First-principles data

[hybrid DFT (HSE06)] a-Si₄₂.₈₆N₅₇.₁₄, point defect Ti_Si (remark: this method missed its lab check in oxides; a learned potential made the glass; only 3 of 6 sites gave a value): σ of the vertical level E − E_V over sites, q = +1 → 0 = 0.05 eV